{"compound": "Sb segregated at the Σ5 (310)[001] symmetric tilt grain boundary in fcc Cu", "system": "A = 0.81 nm² per solute", "method": "DFT (PBEsol)", "remark": "only its sign in r2SCAN was checked against measurements", "Rice-Wang change in the work of separation per solute atom (negative if embrittling) (solute at its most stable site on either fracture surface) [eV]": -1.14}
{"compound": "protonolysis reaction TaF5(g) + H2O2(g) → Ta(OOH)F4(g) + HF(g)", "method": "PW6B95-D3(BJ)//ωB97X-D3(BJ)", "remark": "the same calculation in ωB97M-V missed its lab check on transition metals' reaction enthalpies", "reaction enthalpy at 298 K [kJ/mol]": 14.6}
{"compound": "a free-standing (111) film of 5 cation layers cut from polar orthorhombic (Pca21) Hf0.5Zr0.5O2", "system": "polar axis c, Hf and Zr in alternate planes, with 5 H2O taken up on each face per 45 Å² cell", "method": "one-shot HSE06 on r²SCAN+rVV10 orbitals and geometries", "remark": "not checked against measurements; some molecules are loosely bound and turn easily; sensitive to the arrangement of H; the k-mesh can miss a band edge", "ionisation energy (polarization's positive face) [eV]": 4.79, "ionisation energy (polarization's negative face) [eV]": 7.40, "electron affinity (polarization's positive face) [eV]": 0.67, "electron affinity (polarization's negative face) [eV]": 3.27, "calculated band gap (counting any surface states) [eV]": 4.13}
{"compound": "gaseous WF2Cl3⁺", "system": "singlet, cation of: trichlorodifluorotungsten", "method": "ωB97X-D3(BJ)", "Hirshfeld charge on the W atom [e]": 0.85, "Hirshfeld charge on each F atom [e]": -0.11, "Hirshfeld charge on each Cl atom [e]": 0.13}
{"compound": "monolayer SnTe in the SnS structure", "system": "at -2% strain along the zigzag axis with the other axis held, uniform polarization reversal at fixed lattice, s is the path length over all atoms", "method": "r²SCAN+rVV10", "remark": "not checked against measurements", "energy relative to the start at s = 0.03 Å [meV per 4-atom cell]": 0.9, "energy relative to the start at s = 0.08 Å [meV per 4-atom cell]": 4.0, "energy relative to the start at s = 0.11 Å [meV per 4-atom cell]": 7.0, "energy relative to the start at s = 0.15 Å [meV per 4-atom cell]": 9.6, "energy relative to the start at s = 0.2 Å [meV per 4-atom cell]": 10.9}
{"compound": "wurtzite GaN", "space_group": "P63mc", "system": "Sr on Ga's site, net spin 2 μB at charge +1 and 1 μB at charge 0", "method": "DFT (r2SCAN)", "remark": "one charge would lose its carrier to a band; from an extrapolated curve; such values missed their lab check", "relaxation energy (charge +1, from the geometry of charge 0) [eV]": 0.25, "Huang Rhys factor (charge +1, from the geometry of charge 0)": 9.0}
{"compound": "the reaction cyclo[C(CH2CH3)CH2CH2CHCH]* → EtCpH* + H* on Si-terminated CoSi2(111)", "system": "EtCpH: 1-ethylcyclopentadiene", "method": "r²SCAN+rVV10//rev-vdW-DF2", "remark": "the same calculation in rev-vdW-DF2 missed its lab check", "activation barrier from the adsorbed reactant [eV]": 0.82}
{"compound": "intermediate in the aqueous cleavage of the Si-Cl bond of Si(SiH3)3-Cl (a cluster model of silicon after a halogen's etch) by HO2⁻ (keeping its O-O bond)", "system": "3 further explicit waters, etchant at 1 mol/L, associative path; at this point: adduct", "method": "ωB97M-V/SMD//B3LYP-D4", "Si-Cl Wiberg bond order (bond to the leaving group)": 0.35, "intrinsic atomic orbital charge on the central Si [e]": 0.35, "intrinsic atomic orbital charge on the leaving Cl [e]": -0.65, "Si-O Wiberg bond order (new bond)": 0.41}
{"compound": "Au", "space_group": "Fm-3m", "system": "W on Au's site at the intrinsic stacking fault on (111)", "method": "PBEsol on r²SCAN geometries", "remark": "not checked against measurements; this method finds another magnetic state", "segregation energy (on the site nearest the fault plane, negative if bound) [eV]": 0.105, "segregation energy (on the lowest site near the fault, negative if bound) [eV]": 0.002}
{"compound": "O vacancy with added Cl near the interface of orthorhombic Hf0.5Zr0.5O2(100) on amorphous SiO2", "system": "orthorhombic Hf0.5Zr0.5O2 side, distance to interface 1 = 0.7 Å", "method": "hybrid DFT (HSE06)", "remark": "one site in one model; not checked against measurements", "passivation reaction energy (negative if exothermic) exchanging atoms with Cl2 molecules (Fermi level at mid-gap of orthorhombic Hf0.5Zr0.5O2) [eV]": -0.19, "passivation reaction energy (negative if exothermic) from HCl, releasing 1/2 H2 (Fermi level at mid-gap of orthorhombic Hf0.5Zr0.5O2) [eV]": 0.79}
{"compound": "hydroxylated β-Ga2O3(010), with 5.8 terminal OH and 5.8 bridging OH per nm²", "system": "reaction O-H* + MgCp2 → O-Mg(C5H5)* + CpH (first ligand exchange), 1.37 nm² cell", "method": "RPBE//r²SCAN+rVV10", "remark": "not checked against measurements", "adsorption energy before reaction (negative if bound) [eV]": 0.35, "reaction energy (from the separated reactants to the separated products) [eV]": -0.57, "reaction energy (from the separated reactants to the separated products, at the best site found) [eV]": -1.26, "reaction energy (from the separated reactants to the adsorbed products, before desorption) [eV]": -0.19, "desorption energy of the gaseous product [eV]": -0.38}
{"compound": "Ge (germanium)", "system": "H interstitial defect complexed with the vacancy, at the experimental lattice parameters, charge state -3", "method": "DFT (r2SCAN)", "remark": "such values missed their lab check; one k-point can split like atoms by about 0.3 eV", "initial-state Ge 2p binding-energy shift from the perfect crystal (mean over 2 atoms 4.4 Å from the defect's centre) [eV]": -0.75}
{"compound": "rutile TiO2 with 1 Zr for Ti in 8 formula units", "system": "(001) film at -2% biaxial strain, space group C2/m, the ideal rutile cell's axes a ≤ b", "method": "r²SCAN+rVV10", "remark": "this method missed its lab check; functionals disagree on whether it's polar; r2SCAN+rVV10 missed a lab check of how strain shifts anatase's soft mode; undoped rutile TiO2 comes out much too soft", "soft-mode frequency along a [cm-1]": 18, "soft-mode frequency along b [cm-1]": 18, "soft-mode frequency along c [cm-1]": 54, "soft-mode share of the ionic permittivity along a": 0.20, "soft-mode share of the ionic permittivity along b": 0.20, "soft-mode share of the ionic permittivity along c": 0.24}
{"compound": "corundum (aluminium oxide)", "system": "interstitial Ag diffusion, path: the lowest for long-range travel within one plane, charge +1", "method": "hybrid DFT (HSE06)", "remark": "a rival form or path lies close; not checked against measurements", "migration volume (positive if pressure raises the barrier) [Å³]": -0.4, "slope of the migration barrier with tensile biaxial strain in the (001) plane [meV/%]": -33, "slope of the migration barrier with tensile strain under uniaxial stress along [100] (minimum over orientations) [meV/%]": -98, "slope of the migration barrier with tensile strain under uniaxial stress along [100] (maximum over orientations) [meV/%]": 79}
{"compound": "bare molybdenum(110)", "system": "reaction OctPO3H2 → C8H18O3P* + H* (by C-H scission; OctPO3H2 = octylphosphonic acid), at a gas pressure of 10 Pa, in a 1.54 nm² simulation cell", "method": "transition-state theory on r²SCAN+rVV10", "remark": "this method missed its lab check on sticking probabilities; crowded by its periodic images; with estimated vibrations", "log10 of the net rate per site in s⁻¹, ignoring competing reactions (150 °C)": 4.2, "log10 of the net rate per site in s⁻¹, ignoring competing reactions (250 °C)": 4.2, "log10 of the net rate per site in s⁻¹, ignoring competing reactions (350 °C)": 4.2, "log10 of the net rate per site in s⁻¹, ignoring competing reactions (450 °C)": 4.1}
{"compound": "the Zr adatom on Al/Zr-terminated CrB-type ZrAl(001)", "system": "ideal cut", "method": "DFT (r2SCAN)", "remark": "this method missed its lab check on pure metals' adatoms; its lowest form is Zr on Al's site plus Al adatom; may include the magnetism of the slab's underside; uses lower magnetic states in which it wasn't relaxed; this ideal face wouldn't be stable in equilibrium", "migration barrier (along [100]) [eV]": 1.85, "saddle-point energy relative to the unreconstructed defect (along [100]) [eV]": 0.85}
{"compound": "gas-phase reaction ReF6 → ReF5 + F", "method": "ωB97M-V//PBE0-D3(BJ)", "remark": "spin-orbit coupling is treated only roughly", "bond dissociation enthalpy at 298 K [kJ/mol]": 367.3, "Gibbs energy of reaction at 298 K and 1 bar [kJ/mol]": 323, "Gibbs energy of reaction at 500 K and 1 bar [kJ/mol]": 292, "Gibbs energy of reaction at 700 K and 1 bar [kJ/mol]": 263}
{"compound": "isolated neutral Se–Lu atom pair", "system": "lowest-energy state found, zero impact parameter, as a function of c.m. collision energy", "method": "scalar-relativistic MP2", "remark": "not checked against measurements", "distance of closest approach (at 1 eV) [Å]": 1.829, "distance of closest approach (at 3 eV) [Å]": 1.768, "distance of closest approach (at 10 eV) [Å]": 1.625, "distance of closest approach (at 30 eV) [Å]": 1.416, "distance of closest approach (at 100 eV) [Å]": 1.143, "distance of closest approach (at 300 eV) [Å]": 0.902}
{"compound": "surface reaction SiHCl2_ads → SiHCl_ads + Cl_ads on single-crystal Ru(0001)", "method": "harmonic transition-state theory on r²SCAN+rVV10//rev-vdW-DF2", "remark": "the same calculation in rev-vdW-DF2 missed its lab check on barriers; the barrier may be far too high, as the path may not begin at the reactant's lowest pose", "log10 of the forward rate constant in s⁻¹ (200 °C)": 5.5, "log10 of the forward rate constant in s⁻¹ (300 °C)": 6.7, "log10 of the forward rate constant in s⁻¹ (400 °C)": 7.6, "log10 of the backward rate constant in s⁻¹ (300 °C, per site at unit coverages)": 0.9}
{"compound": "InGaZnO4 (indium gallium zinc oxide)", "space_group": "P2/m", "system": "Se replacing O, ordered cation arrangement, at the O site with 1 Ga and 3 In nearest neighbours, mean distance 2.15 Å, net magnetization 1 μB in charge state +3 and 0 μB in charge state +2, metastable structure in charge state +2", "method": "DFT (r2SCAN)", "remark": "it has rearranged away from the named sites; one charge is never the lowest (negative U); an unsure charge correction; one vibration describes it poorly; one charge would lose its carrier to a band; from an extrapolated curve; such values missed their lab check", "Huang Rhys factor (charge +3, from the geometry of charge +2)": 49}
{"compound": "substitutional tungsten impurity on a host site 4.6 Å below the stepped (211) face of iridium", "method": "BEEF-vdW on rescaled rev-vdW-DF2 geometries", "remark": "the same calculation in rev-vdW-DF2 missed its lab check on pure metals", "substitution energy (W taken from solid W, Ir returned to solid Ir) [eV]": -1.04}
{"compound": "the gas-phase dissociation BCl3(py) → BCl3 + pyridine", "system": "py: pyridine", "method": "PBE0-D3(BJ)//ωB97X-D3(BJ)", "remark": "not checked against measurements", "bond dissociation energy at 0 K [eV]": 1.17}
{"compound": "clean Si(001)-(2×1)", "system": "reaction Si2H6(g) → Si2H5* + H* (dissociative adsorption) at neighbouring atoms of two dimers in one row (bare Si and bare Si), periodic surface cell, 2.36 nm²", "method": "transition-state theory on HSE06-D3(BJ)//r²SCAN+rVV10", "remark": "r2SCAN+rVV10 missed its lab check on barriers", "log10 of the rate of crossing the barrier in s⁻¹ (from the gas at 1 Torr, per free site, 600 °C)": 4.3, "log10 of the rate of crossing the barrier in s⁻¹ (from the gas at 1 Torr, per free site, 800 °C)": 3.7, "log10 of the rate of crossing the barrier in s⁻¹ (from the gas at 1 Torr, per free site, 1000 °C)": 3.4, "log10 of the rate constant of crossing the barrier in s⁻¹ (from the adsorbed state, 400 °C)": 10.1, "log10 of the rate constant of crossing the barrier in s⁻¹ (from the adsorbed state, 600 °C)": 10.4, "log10 of the rate constant of crossing the barrier in s⁻¹ (from the adsorbed state, 800 °C)": 10.6}
{"compound": "cleavage of free GaHFCl⁺ into GaFCl and H with the charge retained on the H fragment", "method": "ωB97M-V//ωB97X-D3(BJ)", "remark": "not checked against measurements", "dissociation energy at 0 K [eV]": 5.32}
{"compound": "gaseous ZrF2Cl2", "system": "name: dichlorodifluorozirconium", "method": "binary-encounter-Bethe (BEB) theory on Hartree-Fock orbitals with an ωB97M-V threshold", "remark": "not checked against measurements; Hartree-Fock's electronic state may differ from DFT's", "electron-impact ionization rate coefficient (Maxwellian electrons, kT = 2 eV) [m³/s]": 8.6e-17, "electron-impact ionization rate coefficient (Maxwellian electrons, kT = 3 eV) [m³/s]": 1.1e-15, "electron-impact ionization rate coefficient (Maxwellian electrons, kT = 5 eV) [m³/s]": 9.5e-15, "electron-impact ionization rate coefficient (Maxwellian electrons, kT = 10 eV) [m³/s]": 6.1e-14}
{"compound": "a-In–Ga–Zn–O with cation ratio In:Ga:Zn = 5:1:6", "system": "O atom (neighbours Zn at 1.94 Å (which has 4 O), In at 2.05 Å (3 O), In at 2.11 Å (5 O); 3.86 Å from the defect) at an O vacancy (charge +1; the missing O was bonded to 1 In and 3 Zn; nearest metals In at 2.0 Å, Zn at 2.4 Å, Zn at 2.5 Å, Zn at 2.7 Å and Zn at 3.7 Å)", "method": "HSE06 on r²SCAN geometries", "remark": "a learned potential made the glass; this form is never the stable one in HSE06", "net s spin on the atom (in its PAW sphere) [electrons]": 0.004, "net p spin on the atom (in its PAW sphere) [electrons]": 0.049}
{"compound": "hexagonal rhenium diboride", "space_group": "P63/mmc", "method": "TASK", "remark": "not checked against measurements", "product ρλ of resistivity and mean free path (constant mean free path, along a) [×10⁻¹⁶ Ω m²]": 17.8, "product ρλ of resistivity and mean free path (constant mean free path, along c) [×10⁻¹⁶ Ω m²]": 6.45, "product ρλ of resistivity and mean free path (constant mean free path, averaged over directions) [×10⁻¹⁶ Ω m²]": 11.2}
{"compound": "gas-phase dissociation PEt → P + C2H5", "method": "CCSD(T)//ωB97X-D3(BJ)", "remark": "not checked against measurements", "bond dissociation energy at 0 K [eV]": 2.51}
{"compound": "Al-doped tetragonal (P42/nmc) HfO2 with Al on 6.25% of cation sites and compensating vacancies on 1.56% of O sites", "system": "on a (111) polar-phase template at +1% epitaxial strain, in its own energetically favored orientation, one Hf30Al2O63 quasirandom configuration", "method": "DFT-LDA", "remark": "not checked against measurements; the tetragonal cell is distorted, and is tetragonal only on average", "mean optical permittivity": 5.03}
{"compound": "fifth transition state in the aqueous cleavage of the Si-N bond of Si(NHSiH3)2F-NHSiH3 (a cluster model of silicon nitride) by water (helped by H3PO4)", "system": "3 further explicit waters, etchant at 1 mol/L, associative path; at this point: H transfer", "method": "ωB97M-V/SMD//B3LYP-D4", "Si-N Wiberg bond order (bond to the leaving group)": 0.45, "intrinsic atomic orbital charge on the central Si [e]": 1.78, "intrinsic atomic orbital charge on the leaving N [e]": -0.92}
{"compound": "trigonal yttrium oxide fluoride", "system": "P replacing F, under the most favourable growth conditions for the dopant, Δμ_P = -0.05 eV and Δμ_F = -4.93 eV relative to the elemental phases", "method": "r²SCAN with HSE06 band edges", "remark": "an unsure finite-size correction; not checked against measurements", "formation energy with Fermi level at valence band top (charge +6) [eV]": -12.44, "formation energy with Fermi level at valence band top (charge +4) [eV]": -7.98, "formation energy with Fermi level at valence band top (charge +3) [eV]": -4.55}
{"compound": "2H-WSe2 (space group P63/mmc) doped with 2.0×10²¹ cm⁻³ tantalum occupying 12.5% of the tungsten sites", "system": "neutral dopants periodically arranged in the layered bulk, cell fixed to the undoped r2SCAN+rVV10 one, spin-orbit interaction omitted", "method": "r²SCAN on r²SCAN+rVV10 geometries", "remark": "the same calculation in HSE06 missed its lab check", "calculated change in the band gap (undoped host with as many holes in jellium) [eV]": 0.015}